First-principles data

DFT (r2SCAN) predicts that P at the [11̄00](112̄3) STGB in hcp Ru (tilt axis [11̄00], boundary plane (112̄3)) (most stable site, one solute atom per 0.83 nm²) has a shortest P-Ru distance from the solute of 2.40 Å, a Bader charge of the P solute of -0.28 e and a Voronoi volume of the P solute of 13.8 Å³.